Crystal & Space group & System & Method & Remark & VBM depth below vacuum [eV] \\
\hline
rhombohedral SnPb3O6(11-20) surface & R-3 & 11.9 Å thin film & PBEsol & doubtful: this method may have relaxed the cell to another structure than the given one & 5.39 \\
trigonal CoAs2O6(10-11) surface & P-31m & 9.1 Å thin film & r2SCAN & not the ground state & 6.71 \\
CdSnZnO3 & P21/m & (010) surface, 8.8 Å film & PBEsol+U & - & 5.23 \\
O3-type sodium titanium disulfide(11-20) surface & - & 6.9 Å thin film & HISS & - & 4.29 \\
trigonal Zn6Se5Te(10-10) surface & P31m & 12.1 Å thin film & PBEsol & - & 5.60 \\
gray arsenic & R-3m & 2D slab, 1L & HSE06+D3(BJ) & - & 5.90 \\
monoclinic TiZrHf2Se8 & P2/m & 2D slab, 2 ML & LDA & - & 5.58 \\
triclinic GaFrSSe(1 0 0) surface & P-1 & 16.6 Å thin film & HLE16 & - & 6.25 \\
trigonal MnTlAsI6(11-20) surface & P312 & 7.3 Å thin film & HSE06 & - & 6.56 \\
Ga4NP2As & P3m1 & (11-20) surface, 9.3 Å film & PBEsol & doubtful: the cells may differ in a second way, such as a distortion that only some of them made, so their differences needn't come from the stated change & 5.01 \\
trigonal AlGa3PAs3(11-20) surface & P3m1 & 9.9 Å thin film & TASK & - & 5.56 \\
Ca5MnP4 & Cm & (010) surface, 8.1 Å film & HSE12s & not the ground state & 3.28 \\
HgZn2S3 & Imm2 & (100) surface, 3.9 Å film & PBEsol & - & 5.89 \\
orthorhombic Ga5P2Sb3(1 0 0) surface & Imm2 & 4.1 Å thin film & r2SCAN-L & - & 5.21 \\
orthorhombic AuCs3Ge4(1 0 0) surface & Pmmn & 7.1 Å thin film & HISS & - & 2.63 \\
orthorhombic GaLiK2As2(1 1 0) surface & Cmce & 14.4 Å thin film & HISS & - & 3.79 \\
monoclinic SrGeN2(0 0 1) surface & P21/c & 7.9 Å thin film & HSE12s+SOC & - & 3.87 \\
AlGaBaTe4 & - & (100) thin film, ca. 8 Å thick, in the ordered crystal's own setting & PBEsol+D3 & - & 5.33 \\
orthorhombic SnPb4Se2Te3(0 1 0) surface & Imm2 & 6.3 Å thin film & HSE06 & - & 4.51 \\
monoclinic Nb2SnBaO8(1 0 0) surface & C2/m & 9.0 Å thin film & r2SCAN & - & 6.20 \\
anatase-type zirconium oxide(1 1 0) surface & - & 7.1 Å thin film & PBEsol & - & 5.90 \\
tetragonal TiZr2O6(1 0 0) surface & P42/mnm & 4.8 Å thin film & HISS+SOC & - & 9.51 \\
diarsenic trioxide & - & 2D slab & PBEsol & - & 6.13 \\
monoclinic Fr5Br2I3(1 1 0) surface & C2/m & 5.1 Å thin film & HSE06 & - & 6.00 \\
Li3BrI2 & Imm2 & (010) surface, 13.1 Å film & r2SCAN & - & 7.00 \\
monoclinic LaCN2F(1 1 0) surface & P21/m & 9.4 Å thin film & r2SCAN & - & 5.45 \\
monoclinic TiInTlF6(0 1 0) surface & Cm & 9.1 Å thin film & HSE06 & - & 7.27 \\
monoclinic NaSO2Br(0 1 0) surface & P21/m & 5.5 Å thin film & PBEsol & - & 6.40 \\
InAl3P2Sb2 & R3m & (11-20) surface, 4.2 Å film & PBEsol & - & 5.43 \\
monoclinic BiCaO2Cl(0 1 0) surface & P21/m & 6.1 Å thin film & PBEsol & - & 5.39 \\
monoclinic Mo2SeTe3 & Cm & 2D slab, 3 ML & v2-sregTM & doubtful & 5.28 \\
Pb5Se4Te & Immm & (010) surface, 9.3 Å film & BEEF-vdW & - & 4.72 \\